Calculated properties

Calculations on an interstitial ruthenium atom in monoclinic hafnium(IV) oxide with r²SCAN with HSE06 band edges (remark: a lower state may be missing; less sure for a partly filled d or f shell; an unsure finite-size correction; the host's gap may be too narrow) yield a (4+/3+) CTL above the VBM of 1.06 eV, a (4+/3+) CTL below the CBM of 4.62 eV, a (3+/2+) CTL above the VBM of 1.82 eV and a (3+/2+) CTL below the CBM of 3.86 eV.
With LAK on r²SCAN geometries, we obtain for an H atom (neighbours Zn at 1.82 Å (which has 4 O), In at 1.84 Å (4 O); nearest O at 2.50 and 2.54 Å) at an O vacancy holding two H (charge 0; as two H on metals; the missing O was bonded to 2 In, 1 Ga and 1 Zn; nearest metals In at 2.1 Å, Zn at 2.2 Å, Ga at 2.3 Å, In at 2.6 Å and Zn at 3.0 Å) in non-crystalline InGaZnO4 (remark: such values missed their lab check, which had only other elements; a learned potential made the glass; the sign means little, as η is near 1) a ²H quadrupole coupling constant C_Q of 0.038 MHz and an asymmetry parameter η of the electric field gradient tensor of 0.89.
Calculations on H2O adsorbed on Ru/Si-terminated CsCl-type RuSi(110) with detailed balance with unit sticking on rev-vdW-DF2 (remark: this method missed its lab check on binding energies) yield a common logarithm of the desorption rate coefficient k_des in s⁻¹ at 200 °C of 10.8, a common logarithm of the desorption rate coefficient k_des in s⁻¹ at 300 °C of 11.4 and a common logarithm of the desorption rate coefficient k_des in s⁻¹ at 400 °C of 11.8.
With r²SCAN+rVV10, we obtain for the reaction pyrrole → NC4H4* + H* (by N-H scission, opening one of the surface's Si-O bonds) on methylated a-SiO2 slab modeling SiOCH, bearing 2.8 Si-CH3 groups and 1.4 OH groups per nm² (surface cell area 1.45 nm²) (remark: one patch of a glass that a learned potential made; the slab may have a lower form) a H-O distance of the bond formed in the reaction, in the product geometry of 0.96 angstrom and a N-Si distance of the bond formed in the reaction, in the product geometry of 1.76 angstrom.
With rev-vdW-DF2, we obtain for SiH2 adsorbed on the clean Rh(111) surface (coverage 1.01 per nm², reacted: split into SiH (on Rh) and H (on Rh), 1 Si-H bond opened) (remark: the same calculation in r2SCAN+rVV10 missed its lab check; other products may be lower) an E_ads for reactive adsorption from the gas phase (negative if exothermic) of -4.92 eV.
With DFT-r2SCAN, we obtain for S substituting for Mo at the coincidence interface of tetragonal MoSi2(110) with β-Si3N4(0001) (interfacial solute density of one atom per 0.53 nm², 3:1 surface cells in coincidence at 29.9°, Si3N4 side strained by 3.1% and 2.8%) (remark: this method missed its lab check; an idealized interface, with no sites tried inside the Si3N4; the fracture surfaces are metastable; includes a transfer of charge that parted faces wouldn't have) a Rice-Wang change in work of separation per solute atom, solute on the Si3N4 fracture surface (negative if embrittling) of 0.65 eV and a segregation-induced change in W_sep per unit area (solute staying on the Si3N4 fracture surface) of 0.20 J/m2.
Calculations on gaseous Zr(OEt)2 (name: diethoxozirconium) with PBE0-D3(BJ)//ωB97X-D3(BJ) (remark: a ground state's spin is unsure) yield a singlet-to-triplet electronic energy change of -0.01 eV.
With HSE06-D3(BJ)//r²SCAN+rVV10, we obtain for the etch step (*Si)(*SiH)2SiH + HBr(g) → (*SiH)2SiHBr + *SiH (HBr breaking the Si-Si back bond) on H/Si(110) at a coverage of one H on every top-layer Si atom (cell area 1.25 nm²) (remark: not checked against measurements) an energy of adsorption before reaction (negative = favourable) of -0.20 eV and an energy of the product state with respect to the non-interacting reactants of -0.42 eV.
Calculations on H interstitial (H_i) near the interface, nitrided SiO2 on 4H-SiC polar faces (nitrided SiO2/4H-SiC(0001) interface 1 (Si face), 1.1 Å into the a-SiO2, bound to 1 C in the +2 charge state and 1 Si in the -1 state) with DFT-HSE06 (remark: one site in one model) yield a total spin moment in charge state +1 of 0.00 μ_B, a shortest bond length of the H atom, to C, charge state +1 of 1.098 angstrom and an IAO-based partial atomic charge on H at total charge +1 of 0.18 e.
Calculations on gaseous SnClI2 (name: chlorodiiodotin) with ωB97M-V//ωB97X-D3(BJ) yield an I 5p contribution to the orbital from which the electron is removed in vertical ionisation of 40 %, a Sn 5p contribution to the orbital from which the electron is removed in vertical ionisation of 24 %, a Sn 5s contribution to the orbital from which the electron is removed in vertical ionisation of 22 %, a Cl 3p contribution to the orbital from which the electron is removed in vertical ionisation of 10 % and a root-mean-square radius of the orbital emptied on vertical ionisation of 2.4 angstrom.
With DFT (LDA), we obtain for polar orthorhombic (Pca21) HfO2 with Si on 6.25% of the cation sites ((001) film at -2% biaxial strain, one quasi-random Hf30Si2O64 cell, single domain, axis 1 the long one and 3 along the polarization as counted from fluorite) (remark: not checked against measurements) an e33 of -0.94 C/m2, an e31 of -1.48 C/m2, an e32 of -1.89 C/m2, an e15 of -0.15 C/m2 and an e24 of 0.96 C/m2.
Calculations on the reaction MoO2Br2 → MoO2Br* + Br* at a full inhibitor layer of bis(dimethylamino)dimethylsilane (bound by SiMe2(NMe2)2 → SiC6H17N2* + ½ H2; 2.0 per nm²) on bare molybdenum(110) (surface cell area 1.54 nm²) with optB88-vdW//r²SCAN+rVV10 (remark: not checked against measurements; from a constrained structure, not a true saddle; the inhibitors move aside, over an unknown barrier; the top may be a constrained point on the way into the layer) yield a transition-state energy relative to the separated reactants of -1.21 eV.